crystal, space group, functional, calculated onset above band gap [eV], onset of direct absorption at 10 per μm [eV], direct absorption at 589 nm [per μm], efficiency of an ideal solar cell 0.5 μm thick by direct absorption [%]
orthorhombic Cs2SnP2, Ibam, r2SCAN+rVV10 shifted to the HSE06 gap, 0.36, 3.19, 0.00, 11.0
triclinic Ra3TiTa2O9, P-1, r2SCAN+U shifted to the HSE06 gap, 0.53, 1.41, 19, 14.5
monoclinic La2YNpO8, P2/m, r2SCAN shifted to the HSE06 gap, 0.37, 2.86, 0.00, 13.9
tetragonal Na2NiNpO6, I4/mmm, r2SCAN+U shifted to the HSE06 gap, 0.05, 2.04, 17, 23.4
rhombohedral Cs3Y3NpSe8, R-3m, r2SCAN+rVV10 shifted to the HSE06 gap, 0.30, 3.33, 0.00, 10.5
triclinic C36H34N4O4, P-1, r2SCAN+rVV10 shifted to the HSE06 gap, 0.07, 2.14, 0.00, 10.5
tetragonal RbCaAs, P4/nmm, r2SCAN+rVV10 shifted to the HSE06 gap, 0.31, 2.78, 0.00, 12.0
triclinic C8H9I3O2Te, P-1, r2SCAN+rVV10 shifted to the HSE06 gap, 0.16, 2.41, 0.00, 13.9
triclinic La4V5Si4O22, P-1, r2SCAN+U shifted to the HSE06 gap, 0.05, 1.36, 11, 31.3
Cs3Ba2NpSe6, C2/m, r2SCAN+rVV10 shifted to the HSE06 gap, 0.29, 2.10, 10, 25.9
infinite-layer SrCuO2, P4/mmm, r2SCAN shifted to the HSE06 gap, 0.74, 2.93, 0.00, 4.1
tetragonal CuIn3P2Te2, P-4m2, r2SCAN+rVV10 shifted to the HSE06 gap, 0.04, 2.09, 10, 24.4
Zn3AsICl2, Pm, r2SCAN+rVV10 shifted to the HSE06 gap, 0.34, 3.73, 0.00, 10.5
monoclinic BaAl2As2, P2_1/c, r2SCAN+rVV10 shifted to the HSE06 gap, 0.25, 2.23, 6.2, 23.1
monoclinic ordered Hf0.5Zr0.5Se3, Pm, r2SCAN+rVV10 shifted to the HSE06 gap, 0.60, 2.15, 8.4, 16.6
hexagonal Ca6Sn2Ge, P-62m, r2SCAN shifted to the HSE06 gap, 0.15, 1.46, 74, 1.2
orthorhombic La2CuGaS5, Cmc2_1, r2SCAN shifted to the HSE06 gap, 0.23, 3.30, 0.85, 18.1
monoclinic ordered K1.5Na0.5CeS3, C2/m, r2SCAN+rVV10 shifted to the HSE06 gap, 0.11, 2.69, 0.00, 10.2
monoclinic ordered Hf0.5Ti0.5S3, Pm, r2SCAN+rVV10 shifted to the HSE06 gap, 0.16, 2.40, 3.3, 24.9
RbMg2Cd2Sb3, Pmmm, r2SCAN+rVV10 shifted to the HSE06 gap, 0.21, 2.06, 12, 21.2
triclinic Zn4NiSe5, P1, r2SCAN shifted to the HSE06 gap, 0.18, 2.51, 3.1, 19.7
orthorhombic KSrBi, Pnma, r2SCAN shifted to the HSE06 gap + SOC, 0.16, 2.00, 14, 26.7
CaNb(PO4)2, C2/m, r2SCAN shifted to the HSE06 gap, 0.12, 3.53, 0.00, 5.3
monoclinic La2ZnSe4, P2_1/m, r2SCAN+rVV10 shifted to the HSE06 gap, 1.50, 2.79, 0.42, 6.1